Compound  Space group  System  Functional  Remark  Result  experiment
alpha-SnWO₄ (100) surface  -  outermost layer 2 O, subsurface 2 O and W  r2SCAN  -  calculated surface electronic gap 1.54 eV  -
argyrodite Ag₇PS₆  -  Ag vacancy (VAg), 12b site (0.02, 0.35, 0.32), under growth conditions most favorable to the defect  r2SCAN with HSE06 band edges  -  defect formation energy E^f for a mid-gap Fermi level 0.17 eV  -
TbRhIn (0001) surface  P6̄2m  outermost layer Tb₃Rh, subsurface Rh₂In₃  r2SCAN  -  work function 3.18 eV  -
Ca3MnFe2O8  P21  (100) surface, ending in half a plane of O over O, from the bulk band edges  r2SCAN+U  -  IP 6.14 eV  -
Ag₂SnTe₂S  Cmc2₁  S antisite on the Te site (STe), Δμ at the growth limit of lowest defect ΔHf  r2SCAN+rVV10 with HSE06 band edges  -  charge-state 0 formation energy (EF at the VB maximum) 0.17 eV; charge-state -1 formation energy (EF at the VB maximum) 0.96 eV; charge-state -2 formation energy (EF at the VB maximum) 1.55 eV  -
C₈H₇NdO₉ (011) surface  P1̄  outermost layer H, subsurface a half-occupied layer of H and O  r2SCAN+rVV10  -  surface formation energy 0.57 J/m2  -
AgMg₂AlSe₄  I4̄2m  substitutional Sc impurity at the Mg site (ScMg)  r2SCAN+rVV10 with HSE06 band edges  further charges may be stable  (+1/0) donor level above the valence band 2.19 eV; (+1/0) donor level below the conduction band 0.72 eV  -
TiV₃O₈ (010) surface  Cm  outermost layer TiV₃O₈, subsurface TiV₃O₈  r2SCAN  -  surface formation energy 0.88 J/m2  -
hcp Co (101̄0) surface  -  outermost layer Co, subsurface Co  r2SCAN  -  surface formation energy 2.37 J/m2  Co (β (HCP), P63/mmc): mean surface energy = 2.1 J/m²
BaDyCuTe₃ (011) surface  Cmcm  outermost layer Cu, subsurface Te  r2SCAN+rVV10  -  surface formation energy 0.52 J/m2  -
Ba3Sb2O  Pbam  self-trapped electron  r2SCAN+rVV10  -  polaron binding energy 0.10 eV; trap level below the conduction band edge 0.57 eV; lattice distortion energy 0.47 eV  -
ZB InP  -  substitutional Be impurity at the In site next to a substitutional Be impurity at the In site (BeIn–BeIn)  HSE06  the host may rearrange around Be_In–Be_In(0)  (0/-2) transition level above the valence band 0.41 eV; (0/-2) transition level below the conduction band 0.94 eV  -
LiC₂O₂  C2/m  substitutional Cl impurity at the O site (ClO), site multiplicity 4, Wyckoff letter h, frac. coords 0 0.26 0.5  DD-RSH-CAM  further charges may be stable  (+1/0) donor level above the valence band 2.88 eV; (+1/0) donor level below the conduction band 2.68 eV; (0/-1) acceptor level above the valence band 4.29 eV; (0/-1) acceptor level below the conduction band 1.26 eV  -
LiTaO₃  -  Nᵢ migration, rhombohedral, +3 charge state  r2SCAN  this method missed its lab check  activation energy for migration in the (0 0 1) plane 0.84 eV  -
La₃Ni₄P₄O₂ (1013) surface  I4/mmm  outermost layer NiP (out of Ni₂P₂O), subsurface NiP (out of Ni₂P₂O), La, NiP (out of Ni₂P₂O), NiP (out of Ni₂P₂O), La, Ni₂P₂ (out of Ni₂P₂O), Ni₂P₂ (out of Ni₂P₂O) and La and, on the other side, outermost layer La, subsurface O (out of Ni₂P₂O), O (out of Ni₂P₂O), La, La, NiPO (out of Ni₂P₂O), NiPO (out of Ni₂P₂O), La, La, NiPO (out of Ni₂P₂O), NiPO (out of Ni₂P₂O) and La  r2SCAN  -  average tensile surface stress (τ11 + τ22)/2 0.7 N/m  -
Bi₂MgO₄  C2/m  substitutional N impurity at the O site (NO), 4i site at (0.17, 0, 0.81)  r2SCAN with HSE06 band edges  -  ZPL energy for electron capture by the 0 charge state 2.06 eV; E_rel (e⁻ capture at q = 0) 0.91 eV; mean phonon energy ħω for electron capture at q = 0 44 meV; Huang–Rhys factor S (lower bound, electron capture, q = 0) 20.8; classical energy barrier to non-radiative electron capture by the defect in charge state 0 0.37 eV; Eem (radiative e⁻ capture, initial charge 0) 1.15 eV  -